Formula  Symmetry  System  experiment  Theory  Result
HfS2  R-3m  -  HfS2 (hexagonal, P-3m1): density 6 g/cm³  r2SCAN+rVV10  density 5.468 g/cm³; mean distance to the nearest neighbour 2.542 Å; lattice constant a 3.630 Å; lattice constant c 19.37 Å; mean distance from the Hf site to its 6 nearest neighbours 2.542 Å
In3IrNb3Pd  P-6  -  -  DFT-r2SCAN  density 10.31 g/cm³; mean distance to the nearest neighbour 2.809 Å; lattice constant a 7.639 Å; lattice constant c 2.938 Å; mean distance from the Nb site to its 12 nearest neighbours 2.941 Å
As4BGa2In  P-4m2  -  -  DFT-r2SCAN  density 5.421 g/cm³; mean distance to the nearest neighbour 2.372 Å; lattice constant a 3.894 Å; lattice constant c 11.41 Å; mean distance from the As site to its 4 nearest neighbours 2.419 Å
O12Ru7Si2  C2/c  -  -  DFT-r2SCAN  density 7.179 g/cm³; mean distance to the nearest neighbour 1.834 Å; lattice constant a 8.867 Å; lattice constant b 8.111 Å; lattice constant c 12.66 Å; β of the conventional cell 103.8 °
AgSb3Sn2  Cm  -  -  DFT-PBEsol  density 5.885 g/cm³; mean distance to the nearest neighbour 2.739 Å; lattice constant a 7.932 Å; lattice constant b 13.74 Å; lattice constant c 7.823 Å; β of the conventional cell 109.8 °
CaAg2CuF8  I-4  -  -  DFT-r2SCAN  density 5.176 g/cm³; mean distance to the nearest neighbour 2.009 Å; lattice constant a 5.614 Å; lattice constant c 9.595 Å; mean distance from the Ca site to its 8 nearest neighbours 2.399 Å
MoRu12  Im-3  (001) biaxial strain, ε = -0.75%  -  DFT-r2SCAN  density 11.87 g/cm³; mean distance to the nearest neighbour 2.579 Å; shortest distance from Mo to its first shell of neighbours 2.638 Å; longest distance from Mo to its first shell of neighbours 2.667 Å; strain normal to the (001) plane 0.626 %
Au6ScZn  P4/mmm  -  -  DFT-PBEsol  density 15.83 g/cm³; mean distance to the nearest neighbour 2.873 Å; lattice constant a 5.783 Å; lattice constant c 4.054 Å; mean distance from the Sc site to its 12 nearest neighbours 2.891 Å
O2Si  P6_222  -  density 2.533 g/cm³ (β-quartz), a = 4.997, c = 5.458 Å (β-quartz, high-temperature phase, listed with 575 C)  DFT-r2SCAN  density 2.437 g/cm³; mean distance to the nearest neighbour 1.608 Å; lattice constant a 5.059 Å; lattice constant c 5.541 Å; shortest distance from Si to another atom 1.608 Å
Ag3Ru4  R-3m  -  -  DFT-PBEsol  density 11.69 g/cm³; mean distance to the nearest neighbour 2.614 Å; lattice constant a 2.726 Å; lattice constant c 48.20 Å; mean distance from the Ru site to its 12 nearest neighbours 2.716 Å
ZnTl3AsSe4  P1  -  -  DFT-HSE06  density 6.709 g/cm³; mean distance to the nearest neighbour 2.561 Å; lattice constant a 5.970 Å; lattice constant b 7.255 Å; lattice constant c 7.321 Å; mean distance from the Tl site to its 4 nearest neighbours 2.680 Å
CuGaHf  P-62m  -  -  DFT-r2SCAN  density 10.94 g/cm³; mean distance to the nearest neighbour 2.564 Å; lattice constant a 6.466 Å; lattice constant c 3.920 Å; mean distance from the Cu site to its 9 nearest neighbours 2.640 Å
ordered Mg0.8Hg0.2Te  R-3m  -  -  DFT-r2SCAN  density 5.785 g/cm³; mean distance to the nearest neighbour 2.986 Å; lattice constant a 4.225 Å; lattice constant c 52.12 Å; mean distance from the Te site to its 6 nearest neighbours 2.995 Å
CNNbTa  Cm  -  -  DFT-r2SCAN  density 11.26 g/cm³; mean distance to the nearest neighbour 2.186 Å; lattice constant a 10.91 Å; lattice constant b 6.290 Å; lattice constant c 5.468 Å; β of the conventional cell 109.4 °
Cr2CuZr3  Cmmm  -  -  DFT-r2SCAN  density 6.711 g/cm³; mean distance to the nearest neighbour 2.837 Å; lattice constant a 4.738 Å; lattice constant b 14.29 Å; lattice constant c 3.224 Å; mean distance from the Cr site to its 8 nearest neighbours 2.888 Å
Mn7Os  I4/mmm  -  -  DFT-PBEsol  density 10.71 g/cm³; mean distance to the nearest neighbour 2.456 Å; lattice constant a 3.572 Å; lattice constant c 13.97 Å; mean distance from the Os site to its 12 nearest neighbours 2.540 Å